crystal & symmetry & system & method & remark & result \\
\hline
Magnéli phase V$_{5}$O$_{9}$ & P-1 & (001) in-plane biaxial strain of +2.4% & PET-OMat-S (machine-learned potential) & - & strain energy 12.11 meV per atom; half-trace of the in-plane stress tensor (compression negative) 7.310 GPa \\
CoTa$_{2}$O$_{6}$ & P4$_{2}$/mnm & under uniaxial strain of -0.75% in the [100] direction & MACE-MPA-0 (machine-learned potential) & - & strain energy 0.260 meV per atom; uniaxial stress (tension positive) -0.935 GPa \\
ordered Sn$_{0.2}$Ge$_{0.8}$Te & Cm & under uniaxial strain of -1.2% in the [100] direction & PET-OMAD-S (machine-learned potential) & - & strain energy 0.372 meV per atom; uniaxial stress (tension positive) -0.353 GPa \\
SnPbSSe & Pm & -0.75% uniaxial strain along [010] & DFT-LDA & - & strain energy 0.229 meV per atom; uniaxial stress (tension positive) -0.387 GPa \\
spinel Sn3N4 & Fd-3m & +1.8% shear strain between [110] and [001] & DFT (PBE) & - & strain energy 1.697 meV per atom; shear stress 2.232 GPa \\
ordered WS$_{1.5}$Te$_{0.5}$ & Pmc2$_{1}$ & under uniaxial strain of -2.4% in the [100] direction & PET-OMat-S+D3(BJ) (machine-learned potential) & - & strain energy 6.964 meV per atom; uniaxial stress (tension positive) -4.834 GPa \\
PtPdSn$_{8}$ & C222 & uniaxially strained by +2% along [100], zero transverse strain & PET-OMat-S (machine-learned potential) & - & strain energy 2.538 meV per atom; uniaxial stress (tension positive) 1.533 GPa \\
Pb$_{2}$ZrTiO$_{6}$ & Pmm2 & (001) plane strained biaxially by -2.25%, remaining dimensions unchanged & SevenNet-0 (machine-learned potential) & - & strain energy 12.35 meV per atom; half-trace of the in-plane stress tensor (compression negative) -6.384 GPa \\
ScVTe$_{10}$ & - & 2D slab, +1.6% in-plane biaxial strain & PET-OMat-S (machine-learned potential) & - & strain energy 3.883 meV per atom; average in-plane stress (tensile positive) 0.845 N/m \\
Ga2AlP3 & P3m1 & +1% biaxial strain in the (0001) plane & CHGNet 0.3.0 (machine-learned potential) & - & strain energy 1.284 meV per atom; half-trace of the in-plane stress tensor (compression negative) 1.021 GPa \\
Fe$_{6}$PtPd$_{5}$ & P4/mmm & under uniaxial strain of -0.8% in the [100] direction & DFT (PBE) & doubtful & strain energy 0.737 meV per atom \\
SiO2 & P6222 & -3% biaxial strain in the (0001) plane, other dimensions held & DFT (PBEsol) & doubtful & strain energy 23.15 meV per atom \\
zinc-blende ZnS & F-43m & +2% biaxial strain in the (111) plane, other dimensions held & WC & - & strain energy 8.664 meV per atom; half-trace of the in-plane stress tensor (compression negative) 3.350 GPa \\
ordered Ge$_{0.5}$Si$_{0.5}$O$_{2}$ & P321 & (0001) in-plane biaxial strain of -2.4% & rigid-ion Morse (force field) & - & strain energy 8.316 meV per atom; half-trace of the in-plane stress tensor (compression negative) -2.549 GPa \\
ordered HgSe$_{0.5}$Te$_{0.5}$ & P-4m2 & +1.8% shear deformation between [110] and [001] & PET-OMat-S+D3(BJ) (machine-learned potential) & - & strain energy 0.573 meV per atom; shear stress 0.261 GPa \\
ordered SnS$_{0.5}$Se$_{0.5}$ & Pmm2 & uniaxially strained by +1.5% along [001], zero transverse strain & SevenNet-0 (machine-learned potential) & - & strain energy 0.725 meV per atom; uniaxial stress (tension positive) 0.536 GPa \\
Mo$_{2}$CoNiP$_{2}$ & P-62m & (0001) plane strained biaxially by +1%, remaining dimensions unchanged & MACE-MPA-0 (machine-learned potential) & - & strain energy 4.667 meV per atom; half-trace of the in-plane stress tensor (compression negative) 6.024 GPa \\
Y$_{2}$Sc$_{2}$AlInN$_{6}$ & P2/m & (001) in-plane biaxial strain of -3% & DFT (PBEsol) & - & strain energy 31.83 meV per atom; half-trace of the in-plane stress tensor (compression negative) -14.51 GPa \\
Sc$_{5}$InN$_{6}$ & Cmmm & (100) in-plane biaxial strain of +1% & SevenNet-l3i5 (machine-learned potential) & - & strain energy 2.706 meV per atom; half-trace of the in-plane stress tensor (compression negative) 3.590 GPa \\
Ti$_{2}$NbVN$_{4}$ & C2/m & (100) plane strained biaxially by +1.6%, remaining dimensions unchanged & MACE-MPA-0 (machine-learned potential) & - & strain energy 7.887 meV per atom; half-trace of the in-plane stress tensor (compression negative) 7.853 GPa \\
epsilon-Bi$_{2}$O$_{3}$ & - & (100) in-plane biaxial strain of +0.5% & DFT (PBEsol) & - & strain energy 0.159 meV per atom; half-trace of the in-plane stress tensor (compression negative) 0.453 GPa \\
ordered Sn$_{0.5}$Ge$_{0.5}$ & Pmma & under uniaxial strain of -1.6% in the [100] direction & DFT (PBEsol) & - & strain energy 1.631 meV per atom; uniaxial stress (tension positive) -0.960 GPa \\
beta-Ga$_{2}$O$_{3}$ & - & +3.38% shear deformation between [001] and [010] & GFN1-xTB (tight binding) & - & strain energy 0.070 meV per atom; shear stress -0.015 GPa \\
In$_{2}$Al$_{5}$AsSb$_{4}$P$_{2}$ & Cm & uniaxially strained by +1% along [100], zero transverse strain & MACE-MPA-0 (machine-learned potential) & - & strain energy 0.727 meV per atom; uniaxial stress (tension positive) 0.850 GPa \\
Pb$_{2}$Sn$_{4}$Se$_{3}$Te$_{3}$ & P2/m & (001) plane strained biaxially by -3.6%, remaining dimensions unchanged & DFT-LDA & - & strain energy 30.22 meV per atom; half-trace of the in-plane stress tensor (compression negative) -5.028 GPa \\
Pt$_{2}$Ni$_{3}$Cu$_{5}$ & C2/m & under uniaxial strain of +1.5% in the [100] direction & PET-OMat-S (machine-learned potential) & - & strain energy 1.809 meV per atom; uniaxial stress (tension positive) 3.123 GPa \\
ordered SnS$_{0.8}$Se$_{0.2}$ & Immm & (001) plane strained biaxially by +2%, remaining dimensions unchanged & PET-MAD-S 1.6 (machine-learned potential) & - & strain energy 7.500 meV per atom; half-trace of the in-plane stress tensor (compression negative) 2.279 GPa \\
ZnCuRh$_{4}$O$_{8}$ & F-43m & (111) in-plane biaxial strain of -3.6% & PET-OMAD-S (machine-learned potential) & - & strain energy 17.40 meV per atom; half-trace of the in-plane stress tensor (compression negative) -7.413 GPa \\
GeBi$_{2}$Te$_{4}$ & - & 2D slab, +1% in-plane biaxial strain & PET-OMat-S (machine-learned potential) & - & strain energy 1.060 meV per atom; average in-plane stress (tensile positive) 0.724 N/m \\
Cd6S3SeTe2 & P3m1 & +4.5% biaxial strain in the (0001) plane & Stillinger-Weber (force field) & - & strain energy 34.50 meV per atom; half-trace of the in-plane stress tensor (compression negative) 4.226 GPa \\
SrHfO$_{3}$ & Imma & under uniaxial strain of +0.5% in the [100] direction & AM05 & - & strain energy 0.261 meV per atom; uniaxial stress (tension positive) 1.233 GPa \\
TiNbSi$_{4}$ & F222 & under uniaxial strain of -0.8% in the [100] direction & SevenNet-l3i5 (machine-learned potential) & - & strain energy 0.555 meV per atom; uniaxial stress (tension positive) -1.546 GPa \\